Calculations on an isolated pair of neutral Se and Os atoms (lowest electronic state found, relative to the separate atoms) with scalar-relativistic CCSD(T) (remark: not checked against measurements; lacks spin-orbit coupling, which matters here) yield an interaction energy (1.1 Å apart) of 128.1 eV, an interaction energy (1.2 Å apart) of 79.29 eV, an interaction energy (1.3 Å apart) of 48.43 eV, an interaction energy (1.4 Å apart) of 28.80 eV, an interaction energy (1.5 Å apart) of 16.25 eV and an interaction energy (1.6 Å apart) of 8.279 eV.
With r2SCAN-D4//ωB97X-D3(BJ), we obtain for the gas-phase dissociative electron attachment e⁻ + WCpH → WH⁻ + Cp (remark: not checked against measurements) a thermochemical threshold energy at 0 K of 3.12 eV.
Calculations on gaseous TeCl(NMe2)⁺ (doublet, cation of: chloro(dimethylamido)tellurium) with ωB97X-D3(BJ) yield a Hirshfeld charge on the Te atom of 0.64 e, a Hirshfeld charge on the Cl atom of 0.03 e, a Hirshfeld charge on the dimethylamido ligand of 0.33 e, a Hirshfeld spin population on the Te atom of 0.46, a Hirshfeld spin population on the Cl atom of 0.05 and a Hirshfeld spin population on the dimethylamido ligand of 0.50.
Calculations on the gas-phase reaction Hf(CH3)2Cp2 + cyclo[OSiH2OSiH2OSiH2] → Hf(OSiH2OSiH2OSiH2CH3)(CH3)Cp2 (second reactant: a molecular model of a siloxane ring of three Si; surface modeled: silica) with PBE0-D3(BJ)//ωB97X-D3(BJ) (remark: not checked against measurements) yield an activation enthalpy at 298 K (from separated reactants, singlet path) of 68.9 kJ/mol.
With r2SCAN meta-GGA, we obtain for a Ga atom (bonded to 4 O; 3.41 Å from the defect) at an O vacancy (charge 0; the missing O was bonded to 1 In, 1 Ga and 2 Zn; nearest metals Ga at 1.5 Å, Zn at 1.8 Å, In at 2.3 Å, Zn at 2.6 Å and Ga at 3.4 Å) in amorphous phase of InGaZnO4 (270 K/ps quench) (remark: not checked against measurements; a learned potential made the glass; the structure isn't a minimum in HSE06; includes a lasting rearrangement of the glass; with the core hole its sign may differ) an initial-state Ga 1s binding-energy shift (relative to its element's mean in the defect-free film) of -0.03 eV and an initial-state Ga 1s binding-energy shift (relative to the same atom without the defect) of 0.10 eV.
With rev-vdW-DF2, we obtain for C adsorbed on Al/Rh-terminated RhAl(110) (1.3 C atoms/nm², most stable site) (remark: this method missed its lab check on pure metals) an adsorption energy (C taken from gaseous CH4 minus 2 H2, negative if exothermic) of 3.01 eV.
With RPBE, we obtain for Si in Fd-3m (in shear on (111) along [-1-12], other stresses relaxed) a true shear stress (at 1.4% shear strain) of 0.78 GPa, a true shear stress (at 3.5% shear strain) of 1.99 GPa, a true shear stress (at 7% shear strain) of 4.11 GPa, a true shear stress (at 10.5% shear strain) of 6.31 GPa, a true shear stress (at 14% shear strain) of 8.45 GPa and a true shear stress (at 17.5% shear strain) of 10.3 GPa.
Calculations on a pair of neutral Ca and Bi atoms in vacuum (lowest electronic state found, relative to the separate atoms) with scalar-relativistic Hartree-Fock (remark: not checked against measurements; lacks spin-orbit coupling, which matters here) yield an interaction energy (1.8 Å apart) of 13.51 eV, an interaction energy (2 Å apart) of 7.473 eV, an interaction energy (2.2 Å apart) of 4.073 eV, an interaction energy (2.4 Å apart) of 1.941 eV and an interaction energy (2.6 Å apart) of 0.847 eV.
Calculations on the etch step *Hf + *NH2 + HBr(g) → *Hf-Br + NH3(g) (HBr turning NH2 into NH3) on aminated monoclinic HfO2(001), with 3.8 bridging NH2 and 3.8 bridging OH per nm² (1.06 nm² cell) with ωB97M-V//r2SCAN+rVV10 (remark: not checked against measurements; a better way to the gas may need less; no saddle was found; the surface is metastable, as it has a lower form) yield an overall barrier (largest rise from any state to a later one, desorption included) of 1.27 eV.
With harmonic transition-state theory on r2SCAN+rVV10//rev-vdW-DF2, we obtain for the hydrogen-transfer step NH3* + Me-amd* → NH2* + HMe-amd* over Ru(10-11) (HMe-amd: N,N'-dimethylacetamidine, Me-amd: N,N'-dimethylacetamidinate) (remark: the same calculation in rev-vdW-DF2 missed its lab check on barriers; the barrier may be too low, as DFT didn't follow the whole path) a log10 of the forward rate constant in s⁻¹ (200 °C, per site at unit coverages) of 2.1, a log10 of the forward rate constant in s⁻¹ (300 °C, per site at unit coverages) of 3.7, a log10 of the forward rate constant in s⁻¹ (400 °C, per site at unit coverages) of 4.8 and a log10 of the backward rate constant in s⁻¹ (300 °C, per site at unit coverages) of 5.4.
With CCSD(T)//ωB97X-D3(BJ), we obtain for the gas-phase EI fragmentation pathway CH2FCN + e⁻ → CH2CN + F⁺ + 2e⁻ (parent molecule: fluoroacetonitrile) a thermochemical threshold energy at 0 K of 21.52 eV.
With RPBE//rev-vdW-DF2, we obtain for the splitting of surface-bound Ta(NH2)(HF)F4 into surface-bound Ta(NH2)F4 and HF on the nitrogen-terminated (10-11) face of the epsilon phase of TaN (remark: the barrier may be far too high, as the path may not begin at the reactant's lowest pose; no saddle, as the path falls straight to the products; a reactant or product has no intact minimum) an energy of the proposed path's top above the adsorbed reactant of 0.77 eV.